Simulation summary

crystal  space group  case  functional  remark  result
orthorhombic PtS4Sn  Imma, orthorhombic  -  PET-MAD-S 1.6 (machine-learned potential)  -  V/N 22.4 Å³/atom
hexagonal CuGeZr  P6_3/mmc, hexagonal  -  DFT (r2SCAN)  without LO-TO splitting  ω_max(Γ) 276 cm-1
cubic CuTe4Zn3  P-43m, cubic  +2% biaxial strain in the (110) plane  DFT (PBEsol)  -  energy relative to the unstrained structure 4.579 meV per atom; average in-plane stress (tensile positive) 1.391 GPa
orthorhombic ordered Hf0.25Zr0.75C  Cmmm, orthorhombic  -  DFT (r2SCAN)  -  V/N 12.9 Å³/atom
orthorhombic MgPbS3Sn  Imm2, orthorhombic  -  DFT (PBEsol)  -  V/N 22.5 Å³/atom
trigonal C6Si4TaTi  P3m1, trigonal  -1.2% biaxial strain in the (10-10) plane  N12  doubtful: the average over energy may be far from the value at the Fermi level itself, and can even change the other way  near-Fermi-level density of states (DOS, window half-width ≈ 0.4 eV) 0.172 states/eV per atom
HfCo2B2  I4/mmm  -  DFT (LDA)  -  V/N 9.7 Å³/atom
NiPdZn2As2  P-4m2  -1.5% uniaxial strain along [100]  hybrid DFT (HSE06)  -  calculated band-gap energy 0.00 eV
tetragonal Ba2O6RuSr  I4/m, tetragonal  -  DFT (r2SCAN)  not the ground state  wavenumber of the lowest-lying optical phonon at the Brillouin zone centre (negative if imaginary) 42.05 cm-1
monoclinic AuCa4Cu3Ga2  Cm, monoclinic  -1% biaxial strain in the (001) plane  r²SCAN+SOC  -  V/N 20.7 Å³/atom
monoclinic CdMg2  C2/c, monoclinic  -  mBEEF  -  V/N 21.2 Å³/atom
tetragonal CGe3Sn4  P-4m2, tetragonal  -  PET-OMat-S (machine-learned potential)  -  wavenumber of the lowest-lying optical phonon at the Brillouin zone centre (negative if imaginary) 42.51 cm-1